Simulation summary

With DFT-r2SCAN, we obtain for TiY₄N₄ (space group No. 87) a bulk elastic modulus of 138 GPa.
With r2SCAN+U, we obtain for InMnTeO₆ (space group No. 7) (remark: without scattering by spins) a κ_L along a at 300 K (BTE, r2SCAN+U) of 6.58 W/m·K, a b-axis lattice thermal conductivity κ_l at T = 300 K from Boltzmann transport theory at the r²SCAN+U level of 6.36 W/m·K, a lattice thermal conductivity along the c axis at 300 K (BTE, r2SCAN+U) of 8.81 W/m·K, a maximum directional κ_L at 300 K from the r2SCAN+U phonon Boltzmann transport equation of 8.95 W/m·K and an average κ_L at 300 K without isotope scattering (r2SCAN+U, phonon BTE) of 7.30 W/m·K.
With DFT-HSE06, we obtain for CdSi₂O₅ (space group No. 55) an aa component of the lattice thermal conductivity tensor at 300 K (phonon Boltzmann equation, DFT-HSE06) of 5.86 W/m·K, a κ_L along b at 300 K (BTE, HSE06) of 9.66 W/m·K, a HSE06 κ_ph(300 K) along the crystallographic c axis from the Peierls–Boltzmann equation of 7.12 W/m·K, a Λ_50 at 300 K (phonon BTE, HSE06) of 38.1 nm, an orientation-averaged phonon thermal conductivity at 300 K excluding phonon-isotope scattering (BTE with the HSE06 hybrid functional) of 7.68 W/m·K and a 4ph share of the total scattering rate of heat-carrying phonons at 300 K (HSE06 phonon BTE) of 6.3 %.
Calculations on Y4Al2O9 (space group P21/c) with r2SCAN0 (remark: without LO-TO splitting) yield a highest Γ-point phonon frequency of 927 cm^-1.
With DFT-r2SCAN, we obtain for Ag2AlBSe4 (space group I-4) a crystal density of 5.41 g/cm³, an E_compound − E_competing phases of 37 meV per atom and an E_coh of 3.63 eV per atom.
With r2SCAN+rVV10, we obtain for a (001) slab of SnFe₅ (space group No. 65) a surface energy γ of 2.01 J m-2.
With DFT-r2SCAN, we obtain for CoNiAs₂S₂ (space group No. 4) a crystal density of 6.16 g/cm³, an E_compound − E_competing phases of 14 meV per atom, an E_coh of 3.92 eV per atom and a total DOS at the Fermi energy of 0.21 per eV per atom.
Calculations on a (301) slab of Pd₅Fe₄ (space group No. 139) with DFT-r2SCAN yield a workfunction of 4.70 eV.
With r2SCAN+rVV10, we obtain for a (101) slab of HgTh₂ (space group No. 140) a workfunction of 3.42 eV.
With r2SCAN+U, we obtain for CoMgSiO₄ (space group No. 62) a theoretical energy band gap of 3.38 eV.
With r2SCAN+rVV10, we obtain for Au₃Pd (space group No. 139) a magnetic moment per atom of 0.00 μ_B/atom.
With DFT-r2SCAN, we obtain for a (010) slab of RhMnSb₆ (space group No. 12) a surface energy γ of 0.67 J m-2.
With Boltzmann equation in r2SCAN+rVV10, we obtain for HgCd2Se2S (space group Cmc21) a Wigner coherence term as a fraction of the total lattice thermal conductivity at 300 K (r2SCAN, Boltzmann transport) of 11.00 %, a κ_ph anisotropy ratio (max/min, 300 K, r2SCAN-BTE) of 1.28, a κ_lat along the lowest-conductivity axis (T = 300 K, BTE, r²SCAN) of 0.83 W/m·K, an average phonon linewidth-to-frequency ratio at 300 K from the Boltzmann transport equation with r2SCAN of 3.70 % and a mean κ_lat at T = 300 K obtained by solving the phonon Boltzmann equation with r2SCAN force constants of 0.95 W/m·K.
With Meep, on r2SCAN, we obtain for B2 AlSc a wire-grid polarizer extinction ratio at 248 nm of 19.8 dB and a transmittance of the wire-grid polariser at a wavelength of 248 nm of 42 %.
With r2SCAN, with independent particles, we obtain for Co₂Fe₈Ge (space group No. 12) a k (film, λ = 193 nm) of 1.69, a film refractive index at 193 nm of 1.43 and a film thickness required to reach an optical density of 3 at 193 nm of 65 nm.
Calculations on CoMoSi (space group No. 62) with DFT-PBEsol yield a bulk elastic modulus of 264 GPa.
With the Boltzmann equation for a metal (on r2SCAN's electron-phonon coupling, with PBEsol's spin-orbit correction), we obtain for GaIrLi₂ (space group No. 216) an electronic mean free path ℓ at T = 300 K from r²SCAN, with any spin–orbit coupling correction included of 12.9 nm, a resistivity due to phonon scattering at 300 K, calculated with the r2SCAN functional and any correction for spin-orbit interaction of 8.68 μΩ cm, a r2SCAN square-wire resistivity ρ (w = 8 nm, T = 300 K, any SOC correction included) of 23.7 μΩ cm, an electron momentum relaxation time at 300 K (Drude model) of 14.3 fs, a ratio of worst-direction to best-direction resistivity in r2SCAN, after any SOC correction of 1.00 and a r2SCAN electron-phonon resistivity at 300 K in the lowest-resistivity direction, including any SOC correction of 8.68 μΩ cm.
With a thermal average over PBEsol's bands (fitted to HSE06's), we obtain for CaCuSF (space group P4/nmm) an electron conductivity effective mass (HSE06) of 0.384 m₀.
With r2SCAN+rVV10, we obtain for InBa₂SbTe₅ (space group No. 62) a magnetic moment per atom of 0.00 μ_B/atom.
Calculations on BeK₂Se₂ (space group No. 72) with DFT-HSE06 yield a theoretical energy band gap of 3.67 eV.
Calculations on 2H-CrCuO₂ with Meep, on r2SCAN+U with the gap of HSE06 yield a wire-grid polarizer extinction ratio at 193 nm of 31.8 dB and a transmittance of the wire-grid polariser at a wavelength of 193 nm of 28 %.
Calculations on Zr₆ON₂ (space group No. 136) with DFT-r2SCAN yield a V/N of 16.1 Å3/atom.
With DFT-r2SCAN, we obtain for Rh₂V₃ (space group No. 139) a shear modulus of 68 GPa and a tensile modulus of 185 GPa.
Calculations on Sc3GeS2 (space group Immm) with DFT-r2SCAN yield an enthalpy of formation of -1.77 eV per atom.